First-principles data

CaRh2GaSi [I4mm, tetragonal]
functional: r2SCAN meta-GGA
absorption of a small sphere in water (400 to 700 nm): 18 μm²/μm³
absorption of a small sphere in water (700 to 1350 nm): 7.0 μm²/μm³

Sr3Pd8Zn [R3m, rhombohedral]
functional: r2SCAN meta-GGA
absorption of a small sphere in water (400 to 700 nm): 20 μm²/μm³
absorption of a small sphere in water (700 to 1350 nm): 4.9 μm²/μm³

SrLa3Ru [Pm-3m, cubic]
functional: r2SCAN meta-GGA
absorption of a small sphere in water (400 to 700 nm): 17 μm²/μm³
absorption of a small sphere in water (700 to 1350 nm): 7.1 μm²/μm³

Mg3Ag4Ga4 [C2/m, monoclinic]
functional: r2SCAN meta-GGA
absorption of a small sphere in water (400 to 700 nm): 10 μm²/μm³
absorption of a small sphere in water (700 to 1350 nm): 3.4 μm²/μm³

CaTa6Sn6 [P6/mmm, hexagonal]
functional: r2SCAN meta-GGA
absorption of a small sphere in water (400 to 700 nm): 14 μm²/μm³
absorption of a small sphere in water (700 to 1350 nm): 5.1 μm²/μm³

Ca6PdZn5 [Cmmm, orthorhombic]
functional: r2SCAN meta-GGA
absorption of a small sphere in water (400 to 700 nm): 36 μm²/μm³
absorption of a small sphere in water (700 to 1350 nm): 4.9 μm²/μm³

LaNiC2 [Amm2, orthorhombic]
functional: r2SCAN meta-GGA
absorption of a small sphere in water (400 to 700 nm): 14 μm²/μm³
absorption of a small sphere in water (700 to 1350 nm): 6.3 μm²/μm³

HfNiCu [Cmcm, orthorhombic]
functional: r2SCAN meta-GGA
absorption of a small sphere in water (400 to 700 nm): 16 μm²/μm³
absorption of a small sphere in water (700 to 1350 nm): 5.5 μm²/μm³

CaMg6Ag4 [P-6m2, hexagonal]
functional: r2SCAN meta-GGA
absorption of a small sphere in water (400 to 700 nm): 21 μm²/μm³
absorption of a small sphere in water (700 to 1350 nm): 1.6 μm²/μm³

ScHf2ZrAs4 [P2/m, monoclinic]
functional: r2SCAN meta-GGA
absorption of a small sphere in water (400 to 700 nm): 16 μm²/μm³
absorption of a small sphere in water (700 to 1350 nm): 12 μm²/μm³

CoFeN2 [R3m, rhombohedral]
functional: r2SCAN meta-GGA
absorption of a small sphere in water (400 to 700 nm): 16 μm²/μm³
absorption of a small sphere in water (700 to 1350 nm): 5.1 μm²/μm³

A-site-ordered perovskite EuCu3Mn4O12
functional: r²SCAN+U
absorption of a small sphere in water (400 to 700 nm): 8.0 μm²/μm³
absorption of a small sphere in water (700 to 1350 nm): 2.9 μm²/μm³

Sc5Sn2Ge2 [Cmce, orthorhombic]
functional: r2SCAN meta-GGA
absorption of a small sphere in water (400 to 700 nm): 15 μm²/μm³
absorption of a small sphere in water (700 to 1350 nm): 6.3 μm²/μm³

Er3Ni6Al2 [Im-3m, cubic]
functional: r2SCAN meta-GGA
absorption of a small sphere in water (400 to 700 nm): 18 μm²/μm³
absorption of a small sphere in water (700 to 1350 nm): 4.8 μm²/μm³

SrAg2Al [Pnma, orthorhombic]
functional: r2SCAN meta-GGA
absorption of a small sphere in water (400 to 700 nm): 20 μm²/μm³
absorption of a small sphere in water (700 to 1350 nm): 4.4 μm²/μm³

NbV2Mn3 [P4/mmm, tetragonal]
functional: r2SCAN meta-GGA
absorption of a small sphere in water (400 to 700 nm): 11 μm²/μm³
absorption of a small sphere in water (700 to 1350 nm): 3.3 μm²/μm³